First-principles data

Ru adatom on fcc Rh(100), one per surface cell, surface cell area 116 Å² / PBEsol + Boltzmann transport (remark: the same calculation in r2SCAN missed its lab check; a lower electronic state was found but not used) / 1 − p, with p the Fuchs specularity parameter (0 for specular reflection): 0.632 / (ρ − ρ_bulk)·d per surface of a thick film: 4.23 μΩ cm nm / diffuse scattering cross-section per defect, σ_diff: 29.1 Å² / added resistivity × thickness versus the clean surface, scaled to one defect per nm²: 1.95 μΩ cm nm
(112̄0) surface of hexagonal close-packed ruthenium with one adsorbed chlorine atom per surface cell, surface cell area 80 Å² / PBEsol + Boltzmann transport (remark: the same calculation in r2SCAN missed its lab check) / 1 − p, with p the Fuchs specularity parameter (0 for specular reflection): 0.723 / resistivity size-effect coefficient per surface, Δρ × t, thick-film limit, average over current directions: 5.59 μΩ cm nm / surface-scattering contribution to the resistivity–thickness product per surface, thick-film limit, current along [0001]: 3.01 μΩ cm nm / surface-scattering contribution to the resistivity–thickness product per surface, thick-film limit, current along [11̄00]: 8.17 μΩ cm nm / diffuse scattering cross-section per defect, σ_diff: 8.4 Å² / added resistivity × thickness versus the clean surface, scaled to one defect per nm²: 0.65 μΩ cm nm
atomic chlorine on cubic fluorite AuAl₂(110) at a coverage of one adatom per cell, surface cell area 153 Å² / PBEsol + spin-orbit coupling + Boltzmann transport (remark: the same calculation in r2SCAN missed its lab check on pure metals; the bare face reconstructs in this cell) / 1 − p, with p the Fuchs specularity parameter (0 for specular reflection): 0.378 / resistivity size-effect coefficient per surface, Δρ × t, thick-film limit, average over current directions: 7.54 μΩ cm nm / surface-scattering contribution to the resistivity–thickness product per surface, thick-film limit, current along [11̄0]: 6.00 μΩ cm nm / surface-scattering contribution to the resistivity–thickness product per surface, thick-film limit, current along [001]: 9.16 μΩ cm nm / diffuse scattering cross-section per defect, σ_diff: 16.4 Å² / added resistivity × thickness versus the clean surface, scaled to one defect per nm²: 3.26 μΩ cm nm
CsCl-type ScAl(110) with a flat, clean surface, 128 Å² surface cell / LAK + Boltzmann transport (remark: the same calculation in r2SCAN missed its lab check on pure metals; the bare face reconstructs in this cell) / 1 − p, with p the Fuchs specularity parameter (0 for specular reflection): 0.039 / resistivity size-effect coefficient per surface, Δρ × t, thick-film limit, average over current directions: 1.50 μΩ cm nm / surface-scattering contribution to the resistivity–thickness product per surface, thick-film limit, current along [001]: 0.57 μΩ cm nm / surface-scattering contribution to the resistivity–thickness product per surface, thick-film limit, current along [11̄0]: 2.41 μΩ cm nm / 1 - p, unrelaxed (0 for a specular surface): 0.029 / (ρ − ρ_bulk)·d per surface of a thick film in the fully diffuse limit: 38.45 μΩ cm nm
MoO₃/Mo(110) interface with a thin melt-quenched MoO₃ layer on bcc Mo, layer areal density 43 atoms/nm², average of 2 samples, 112 Å² in-plane cell / PBEsol + Boltzmann transport (remark: the same calculation in r2SCAN missed its lab check; a learned potential made the layer; a lower electronic state was found but not used) / 1 − p, with p the Fuchs specularity parameter (0 for specular reflection): 0.643 / resistivity size-effect coefficient per surface, Δρ × t, thick-film limit, average over current directions: 6.59 μΩ cm nm / surface-scattering contribution to the resistivity–thickness product per surface, thick-film limit, current along [001]: 8.02 μΩ cm nm / surface-scattering contribution to the resistivity–thickness product per surface, thick-film limit, current along [11̄0]: 5.13 μΩ cm nm
CsCl-type RuAl(110) under a thin melt-quenched Al2O3 layer, layer of 50 atoms per nm², mean of 2 samples, 101 Å² surface cell / r²SCAN + Boltzmann transport (remark: this method missed its lab check on pure metals; a learned potential made the layer) / 1 − p, with p the Fuchs specularity parameter (0 for specular reflection): 0.657 / resistivity size-effect coefficient per surface, Δρ × t, thick-film limit, average over current directions: 7.16 μΩ cm nm / surface-scattering contribution to the resistivity–thickness product per surface, thick-film limit, current along [001]: 3.46 μΩ cm nm / surface-scattering contribution to the resistivity–thickness product per surface, thick-film limit, current along [11̄0]: 10.87 μΩ cm nm
TiN/Mo(111) interface with a thin melt-quenched TiN layer on bcc Mo, layer areal density 44 atoms/nm², average of 2 samples, 155 Å² in-plane cell / LAK + Boltzmann transport (remark: the same calculation in r2SCAN missed its lab check; a learned potential made the layer; so thin a layer can crystallize, which makes the result depend on the cell; a lower electronic state was found but not used) / 1 − p, with p the Fuchs specularity parameter (0 for specular reflection): 0.776 / (ρ − ρ_bulk)·d per surface of a thick film: 9.23 μΩ cm nm
MnP-type NiSi(010) roughened by a compact island of about half a monolayer of its own atoms, surface cell area 114 Å² / PBEsol + Boltzmann transport (remark: the same calculation in r2SCAN missed its lab check on pure metals) / 1 − p, with p the Fuchs specularity parameter (0 for specular reflection): 0.833 / resistivity size-effect coefficient per surface, Δρ × t, thick-film limit, average over current directions: 18.10 μΩ cm nm / surface-scattering contribution to the resistivity–thickness product per surface, thick-film limit, current along [100]: 13.49 μΩ cm nm / surface-scattering contribution to the resistivity–thickness product per surface, thick-film limit, current along [001]: 22.71 μΩ cm nm
fcc Ir(111) with 0.5 ML of Ir adatoms on random lattice sites, averaged over 2 configurations, surface cell area 102 Å² / PBEsol + Boltzmann transport (remark: the same calculation in r2SCAN missed its lab check) / 1 − p, with p the Fuchs specularity parameter (0 for specular reflection): 0.857 / (ρ − ρ_bulk)·d per surface of a thick film: 5.03 μΩ cm nm
D022 Al3Hf(112) with a flat, clean surface, p(1×1) cell / r²SCAN + Boltzmann transport (remark: this method missed its lab check on pure metals) / 1 − p, with p the Fuchs specularity parameter (0 for specular reflection): 0.702 / resistivity size-effect coefficient per surface, Δρ × t, thick-film limit, average over current directions: 18.60 μΩ cm nm / surface-scattering contribution to the resistivity–thickness product per surface, thick-film limit, current along [111̄]: 19.98 μΩ cm nm / surface-scattering contribution to the resistivity–thickness product per surface, thick-film limit, current along [11̄0]: 17.20 μΩ cm nm / 1 - p, unrelaxed (0 for a specular surface): 0.696 / (ρ − ρ_bulk)·d per surface of a thick film in the fully diffuse limit: 26.51 μΩ cm nm
fcc Cu(110) roughened by a compact island of about half a monolayer of its own atoms, surface cell area 108 Å² / r²SCAN + Boltzmann transport (remark: this method missed its lab check) / 1 − p, with p the Fuchs specularity parameter (0 for specular reflection): 0.329 / resistivity size-effect coefficient per surface, Δρ × t, thick-film limit, average over current directions: 4.33 μΩ cm nm / surface-scattering contribution to the resistivity–thickness product per surface, thick-film limit, current along [11̄0]: 3.03 μΩ cm nm / surface-scattering contribution to the resistivity–thickness product per surface, thick-film limit, current along [001]: 5.63 μΩ cm nm
Si-terminated fluorite CoSi2(100) with one adsorbed C atom per cell, 113 Å² surface cell / PBEsol + Boltzmann transport (remark: the same calculation in r2SCAN missed its lab check on pure metals; the bare face reconstructs in this cell; includes a change of the whole surface's reconstruction) / 1 − p, with p the Fuchs specularity parameter (0 for specular reflection): 0.589 / (ρ − ρ_bulk)·d per surface of a thick film: 9.73 μΩ cm nm / diffuse scattering cross-section per defect, σ_diff: -5.4 Å² / added resistivity × thickness versus the clean surface, scaled to one defect per nm²: -0.89 μΩ cm nm
CsCl-type NiAl(110) with one adsorbed C atom per cell, 93 Å² surface cell / r²SCAN + Boltzmann transport (remark: this method missed its lab check on pure metals) / 1 − p, with p the Fuchs specularity parameter (0 for specular reflection): 0.621 / resistivity size-effect coefficient per surface, Δρ × t, thick-film limit, average over current directions: 8.59 μΩ cm nm / surface-scattering contribution to the resistivity–thickness product per surface, thick-film limit, current along [001]: 4.35 μΩ cm nm / surface-scattering contribution to the resistivity–thickness product per surface, thick-film limit, current along [11̄0]: 12.88 μΩ cm nm / diffuse scattering cross-section per defect, σ_diff: 38.6 Å² / added resistivity × thickness versus the clean surface, scaled to one defect per nm²: 5.35 μΩ cm nm
Co/Si-terminated B20 CoSi(100) with a flat, clean surface, cut with its top layer 1.32 Å above the next (Co/Si) layer, primitive surface cell / r²SCAN + Boltzmann transport (remark: this method missed its lab check on pure metals; leaves out conduction by topological surface states) / 1 − p, with p the Fuchs specularity parameter (0 for specular reflection): 0.162 / resistivity size-effect coefficient per surface, Δρ × t, thick-film limit, average over current directions: 33.14 μΩ cm nm / surface-scattering resistivity × thickness per surface of a thick film, for transport along the more conductive of two perpendicular surface axes: 32.54 μΩ cm nm / product of film thickness and surface-induced resistivity increase per surface (thick film, current along the more resistive of two orthogonal in-plane directions): 33.75 μΩ cm nm / 1 - p, unrelaxed (0 for a specular surface): 0.168 / (ρ − ρ_bulk)·d per surface of a thick film in the fully diffuse limit: 204.40 μΩ cm nm
single Ti adsorbate per surface cell on the (110) surface of CsCl-type IrAl, surface cell area 101 Å² / LAK + Boltzmann transport (remark: the same calculation in r2SCAN missed its lab check on pure metals; a wider cell would probably scatter more) / 1 − p, with p the Fuchs specularity parameter (0 for specular reflection): 0.330 / resistivity size-effect coefficient per surface, Δρ × t, thick-film limit, average over current directions: 16.10 μΩ cm nm / surface-scattering contribution to the resistivity–thickness product per surface, thick-film limit, current along [001]: 5.71 μΩ cm nm / surface-scattering contribution to the resistivity–thickness product per surface, thick-film limit, current along [11̄0]: 26.81 μΩ cm nm / diffuse scattering cross-section per defect, σ_diff: 4.6 Å² / added resistivity × thickness versus the clean surface, scaled to one defect per nm²: 2.22 μΩ cm nm
bcc Mo(100) with an ordered adlayer of one H atom per primitive surface cell, p(1×1) cell / PBEsol + Boltzmann transport (remark: the same calculation in r2SCAN missed its lab check; the bare face reconstructs in a wider cell; the layer's order was imposed; the layer has no moiré or disorder to scatter from) / 1 − p, with p the Fuchs specularity parameter (0 for specular reflection): 0.778 / (ρ − ρ_bulk)·d per surface of a thick film: 9.53 μΩ cm nm
fcc Cu(111) under a thin melt-quenched Ru layer, layer of 30 atoms per nm², mean of 2 samples, 89 Å² surface cell / r²SCAN + Boltzmann transport (remark: this method missed its lab check; a learned potential made the layer; so thin a layer can crystallize, which makes the result depend on the cell) / 1 − p, with p the Fuchs specularity parameter (0 for specular reflection): 0.699 / (ρ − ρ_bulk)·d per surface of a thick film: 8.16 μΩ cm nm
C54 TiSi2(001) with one adsorbed Ru atom per cell, 157 Å² surface cell, with a the shortest axis and c the longest / PBEsol + Boltzmann transport (remark: the same calculation in r2SCAN missed its lab check on pure metals; the bare face reconstructs in this cell; includes a change of the whole surface's reconstruction) / 1 − p, with p the Fuchs specularity parameter (0 for specular reflection): 0.767 / resistivity size-effect coefficient per surface, Δρ × t, thick-film limit, average over current directions: 12.65 μΩ cm nm / surface-scattering contribution to the resistivity–thickness product per surface, thick-film limit, current along [100]: 13.75 μΩ cm nm / surface-scattering contribution to the resistivity–thickness product per surface, thick-film limit, current along [010]: 11.55 μΩ cm nm / diffuse scattering cross-section per defect, σ_diff: 81.9 Å² / added resistivity × thickness versus the clean surface, scaled to one defect per nm²: 13.51 μΩ cm nm
Pmmn Cu3Al(100) roughened by a half-monolayer strip of its own atoms between two straight steps, steps about 15.4 Å apart, 138 Å² surface cell, with the a axis shorter than b / r²SCAN + Boltzmann transport (remark: this method missed its lab check on pure metals) / 1 − p, with p the Fuchs specularity parameter (0 for specular reflection): 0.436 / resistivity size-effect coefficient per surface, Δρ × t, thick-film limit, average over current directions: 7.30 μΩ cm nm / thickness times the resistivity added by one surface of a thick film, for [001] current running along the steps: 5.14 μΩ cm nm / (ρ − ρ_bulk)·t per surface of a thick film (current along [010], ⊥ steps): 9.46 μΩ cm nm
Mo-terminated A15 Mo3Si(111) with a flat, clean surface, p(1×1) cell / LAK + Boltzmann transport (remark: the same calculation in r2SCAN missed its lab check on pure metals) / 1 − p, with p the Fuchs specularity parameter (0 for specular reflection): 1.105 / (ρ − ρ_bulk)·d per surface of a thick film: 18.26 μΩ cm nm / 1 - p, unrelaxed (0 for a specular surface): 1.135 / (ρ − ρ_bulk)·d per surface of a thick film in the fully diffuse limit: 16.52 μΩ cm nm
Al-terminated θ-CuAl2(110) with 8.0 C atoms per nm², deposited at random and annealed, mean of 2 samples, cut with its top layer 1.35 Å above the next (Al) layer, termination variant 1, 163 Å² surface cell / LAK + Boltzmann transport (remark: the same calculation in r2SCAN missed its lab check on pure metals) / 1 − p, with p the Fuchs specularity parameter (0 for specular reflection): 0.886 / resistivity size-effect coefficient per surface, Δρ × t, thick-film limit, average over current directions: 11.90 μΩ cm nm / surface-scattering contribution to the resistivity–thickness product per surface, thick-film limit, current along [001]: 10.83 μΩ cm nm / surface-scattering contribution to the resistivity–thickness product per surface, thick-film limit, current along [11̄0]: 12.97 μΩ cm nm
face-centered cubic Cu(110) coated with a thin melt-quenched TiN film, layer areal density 44 atoms/nm², average of 2 samples, 108 Å² in-plane cell / r²SCAN + Boltzmann transport (remark: this method missed its lab check; a learned potential made the layer; so thin a layer can crystallize, which makes the result depend on the cell) / 1 − p, with p the Fuchs specularity parameter (0 for specular reflection): 0.906 / resistivity size-effect coefficient per surface, Δρ × t, thick-film limit, average over current directions: 11.92 μΩ cm nm / surface-scattering contribution to the resistivity–thickness product per surface, thick-film limit, current along [11̄0]: 11.54 μΩ cm nm / surface-scattering contribution to the resistivity–thickness product per surface, thick-film limit, current along [001]: 12.29 μΩ cm nm
Ti adatom on fcc Al(111), one per surface cell, surface cell area 111 Å² / PBEsol + Boltzmann transport (remark: the same calculation in r2SCAN missed its lab check) / 1 − p, with p the Fuchs specularity parameter (0 for specular reflection): 0.688 / (ρ − ρ_bulk)·d per surface of a thick film: 6.14 μΩ cm nm / diffuse scattering cross-section per defect, σ_diff: 21.9 Å² / added resistivity × thickness versus the clean surface, scaled to one defect per nm²: 1.96 μΩ cm nm
fluorite PtAl2(110) with a flat, clean surface, p(1×1) cell / r²SCAN + Boltzmann transport (remark: this method missed its lab check on pure metals) / 1 − p, with p the Fuchs specularity parameter (0 for specular reflection): 0.359 / resistivity size-effect coefficient per surface, Δρ × t, thick-film limit, average over current directions: 5.22 μΩ cm nm / surface-scattering contribution to the resistivity–thickness product per surface, thick-film limit, current along [11̄0]: 4.11 μΩ cm nm / surface-scattering contribution to the resistivity–thickness product per surface, thick-film limit, current along [001]: 6.32 μΩ cm nm / 1 - p, unrelaxed (0 for a specular surface): 0.272 / (ρ − ρ_bulk)·d per surface of a thick film in the fully diffuse limit: 14.54 μΩ cm nm